Simulation summary

Zr2Cr2CN3 (Imm2), spins alternating (001) planes by TM -> magnetic moment 0.0 μB per atom
strontium chromium niobium oxide Sr2CrNbO6 (C2/m), spins ferromagnetic by mTASK -> magnetic moment 0.3 μB per atom
manganese cobalt germanide Mn3Co4Ge (P4/mmm) by r2SCAN -> magnetic moment 1.7 μB per atom
niobium vanadium oxide NbVO4 (Pmc21) by PBEsol -> magnetic moment 0.3 μB per atom
Co-Ni-Pd compound Co2NiPd (P21/m) by optB88-vdW -> magnetic moment 1.1 μB per atom
Sc-Co-Pb compound Sc5Co4Pb (P4/mmm) by PBEsol -> magnetic moment 0.0 μB per atom
CrBiS2 (R-3m) by r2SCAN -> magnetic moment 0.0 μB per atom
Rh-Ni compound RhNi7 (Fm-3m), -2.4% biaxial strain in the (001) plane by r2SCAN -> magnetic moment 0.8 μB per atom
sodium copper manganese selenide NaCuMnSe2 (Cm), +0.8% biaxial strain in the (001) plane by r2SCAN -> magnetic moment 0.0 μB per atom
Heusler MnCo2Si (Fm-3m), +2% biaxial strain in the (111) plane by MS-PBEl -> magnetic moment 1.2 μB per atom [measured: unstrained MnCo2Si (full-Heusler, Fm-3m): saturation moment per atom 1.27 μB (bulk)]
WCo2Al (Fm-3m), on the lattice of TaCo2Al by r2SCAN -> magnetic moment 0.7 μB per atom
potassium barium iridium oxide K2BaIrO4 (I-4m2), +2% biaxial strain in the (001) plane, other dimensions held by PBEsol -> magnetic moment 0.0 μB per atom